Computed values

Compound & System & Functional & Remark & Nuclear quadrupole coupling constant C_Q of ⁶⁷Zn [MHz] \\
\hline
am-InGaZnO4 & Zn atom (bonded to 5 O at 1.98 to 2.35 Å), defect-free quenched configuration #1 & LAK on r2SCAN geometries & such values missed their lab check; a learned potential made the glass & 16.9 \\